With LDA, we obtain for MoF in #225 (under 10 GPa pressure) a cell volume per atom of 11.5 Å³/atom.
With PET-OMAD-S (machine-learned potential), we obtain for W2MoGeSi5 in Fmm2 (+2.4% biaxial strain in the (001) plane) a cell volume per atom of 14.1 Å³/atom.
Calculations on germanium(IV) nitride in #220 with PET-MAD-S 1.6 (machine-learned potential) yield a cell volume per atom of 11.2 Å³/atom.
With PET-OMat-S (machine-learned potential), we obtain for SrAl3Ga in #67 a cell volume per atom of 22.3 Å³/atom.